Calculated properties

Crystal & Case & Functional & Remark & d_min(O–O) [angstrom] & Largest bond length d(O–O) [angstrom] & Height z (z = 0 at the top heavy atom of the adsorbate-free surface) [angstrom] \\
\hline
(101) face of alpha-cristobalite SiO2 carrying 4.9 hydroxyls per square nanometre as single silanols & O atom (in C4H10AlO4; bonded to 2 O) of the adsorbed product of the step O-AlMe(OiPr)* + O3 → O-AlMe(OCMe2-OOOH)* (earlier: AlMe2(OiPr) monomer binds at O-H and loses Me as CH4), at a coverage of 0.61/nm² & r2SCAN+rVV10 & the product may have lower forms & 1.42 & 1.44 & 1.2 \\